DFT results

Ba2TiNbS6 (P-3m1, No. 164) (-1.6% strain applied along the [1-100] axis) was studied in DFT-PBEsol, where its avg. transverse strain εT equals 0.390 %. Within DFT-PBE, V2W3N5 (P-6m2, No. 187) (+2.4% strain applied along the [0001] axis) is found to have an avg. transverse strain εT of -0.505 %. VTiCN (P4/mmm, No. 123) (+1% strain applied along the [001] axis) was studied in DFT-PBEsol, where its avg. transverse strain εT equals -0.195 %. rhombohedral barium titanium oxide (+1% strain applied along the [0001] axis) was studied in DFT-PBE, where its avg. transverse strain εT equals -0.079 %. PbCdSeTe (R3m, No. 160) (+1.5% strain applied along the [11-20] axis) was studied in DFT (r2SCAN), where its avg. transverse strain εT equals -0.493 %. Within DFT (r2SCAN), Hf4TiC2N3 (R3m, No. 160) (-0.75% strain applied along the [0001] axis) is found to have an avg. transverse strain εT of 0.160 %. TiSn3S8 (R-3m, No. 166) (+1% strain applied along the [11-20] axis) was studied in DFT-PBEsol, where its avg. transverse strain εT equals -0.237 %. Within DFT-PBEsol, Li2TaNbO6 (R-3, No. 148) (-0.5% strain applied along the [11-20] axis) is found to have an avg. transverse strain εT of 0.107 %.